At the r²SCAN level, Pt2Pd3Ge2Si3 (P3m1) shows a formation energy of -0.19 eV/atom.